Calculated properties

Calculations on the reaction Ru(dmbd)(CO)* → Ru(CO)* + dmbd* on Ru(0001) (dmbd: 2,3-dimethylbutadiene) with RPBE//rev-vdW-DF2 (remark: this method puts whole depositions too far uphill) yield an energy of reaction with all species adsorbed separately of 0.14 eV.
With r2SCAN+rVV10, we obtain for the etch step *MoOCl3 + *Cl → MoOCl4(g) (the Mo is an adatom, and takes Cl from the terrace) on Mo(110) with 3.6 Cl per nm² on its terrace (1.12 nm² cell) (remark: not checked against measurements) a ΔE_r for forming the separated products of 7.35 eV, a ΔE_r to the lowest-energy adsorbed product found of 0.55 eV and an E_des of the product from its lowest-energy adsorbed state found of 6.80 eV.